* amorphous InGaZnO4 (a-InGaZnO4), Ga atom (bonded to 4 O at 1.79 to 1.89 Å), no defects, quench #7: LAK on r2SCAN geometries (remark: such values missed their lab check; a learned potential made the glass) quadrupole coupling C_Q of ⁷¹Ga -17.9 MHz